A surface Hf atom (bonded to 3 O, 4 F and H; 2.2 Å below the adsorbate-free surface's top heavy atom) beside intact adsorbed Si2H6 on monoclinic HfO$_2$($\bar{1}$11) fluorinated to 18.3 F atoms/nm² (surface concentration Γ = 0.76 nm⁻²) was studied in r²SCAN ΔSCF on r²SCAN+rVV10 geometries (remark: its lab check passed, but had no case like this; the surface is metastable, as it has a lower form; its calibration, in a metal, may not carry over; less sure, as electrons probably drifted into a level that the hole pulls down; less sure for a transition metal in a compound), where its core-level Hf 4f7/2 binding energy (from the vacuum level of the adsorbate-free surface, calibrated to one measured line) equals 24.74 eV.

A Ga atom (bonded to 5 O; 3.47 Å from the defect) at an O vacancy holding one H (charge -1; as H on metal; the missing O was bonded to 1 In, 1 Ga and 2 Zn; nearest metals Zn at 1.3 Å, Ga at 1.9 Å, Zn at 1.9 Å, In at 2.6 Å and Ga at 3.2 Å) in amorphous phase of InGaZnO$_4$ (3 K/ps quench) was studied in HSE06 on r²SCAN geometries (remark: such values missed their lab check; a learned potential made the glass; it may ionize in a larger cell; metals trap two of the electrons, and in HSE06 such forms are almost never as stable as charge +1), where its quadrupole coupling C_Q of ⁷¹Ga equals 12.4 MHz.

Within r²SCAN, $\mathrm{N_{O}}$-$\mathrm{Ti_{Ga}}$ in beta-Ga$_2$O$_3$ (net charge 0, O and Ga sites with O–Ga bond lengths of 1.84–1.94 Å (×3) and 1.94–2.07 Å (×6) respectively) (remark: such values missed their lab check) is found to have an initial-state O 1s binding-energy shift from the perfect crystal (mean over 2 atoms 2.3 Å from the defect's centre) of 0.27 eV, an initial-state O 1s binding-energy shift from the perfect crystal (mean over 2 atoms 2.4 Å from the defect's centre) of 0.03 eV, an initial-state O 1s binding-energy shift from the perfect crystal (one atom 3.0 Å from the defect's centre, the lower in value of 2 sorts there) of 0.00 eV, an initial-state O 1s binding-energy shift from the perfect crystal (one atom 3.0 Å from the defect's centre, the higher in value of 2 sorts there) of 0.09 eV, an initial-state O 1s binding-energy shift from the perfect crystal (one atom 3.1 Å from the defect's centre) of -0.24 eV and an initial-state O 1s binding-energy shift from the perfect crystal (one atom 3.2 Å from the defect's centre) of -0.03 eV.

Within r²SCAN, Pt on Ir's site in amorphous Ir45Ta55 (mean over sites) (remark: a learned potential made the glass) is found to have a Bader charge of Pt of -1.19 e, a Bader volume of Pt of 18.9 Å³, a magnetic moment of Pt of 0 μB and a distance from Pt to its nearest atom of 2.65 Å.

A C atom (in C10H9Ru; bonded to 2 C and Ru, and to Pt of the surface) of the adsorbed product of the step RuCp2 → C10H9Ru* + H* (RuCp2 dissociates at a C-H bond of a ring) on Pt(111), with a quarter layer of O in fcc hollows (2×2) (coverage 0.94 per nm²) was studied in RPBE ΔSCF on r²SCAN+rVV10 geometries (remark: its lab check passed, but had no case like this; the program warned about the relaxation's electronic state; the product may have lower forms), where its core-level C 1s binding energy (from the Fermi level, calibrated to one measured line) equals 284.32 eV.

the metathesis reaction MoOF$_4$ + TiCl$_4$ → MoOClF$_3$ + TiCl$_3$F in the gas phase was studied in ωB97X-D3(BJ), where its Mo-Cl distance (new bond in the first product) equals 2.26 Å, its Mo-Cl Mayer bond order (new bond in the first product) equals 1.08, its Hirshfeld charge on the Mo in the first product equals 1.05 e, its Ti-F distance (new bond in the second product) equals 1.73 Å, its Ti-F Mayer bond order (new bond in the second product) equals 1.03 and its Hirshfeld charge on the Ti in the second product equals 0.52 e.

wurtzite GaN with Be on 4.17% of the cation sites and Zr on 4.17% of the cation sites (stress-free, one quasi-random Ga44Be2Zr2N48 cell) was studied in PBEsol (remark: not checked against measurements), where its lattice constant a equals 3.186 Å and its lattice constant c equals 5.174 Å.

Within dielectric-dependent r²SCAN hybrid on r²SCAN geometries, Li interstitial at the perfect screw dislocation in SiC [F$\bar{4}$3m] (Burgers vector 1/2⟨110⟩, line along ⟨110⟩, core structure: glide set, reconstructed with a double period, one defect per 12.3 Å of line) (remark: the same calculation in r2SCAN missed its lab check in Si) is found to have a binding energy to the dislocation (positive if they attract, charge +1) of 0.73 eV.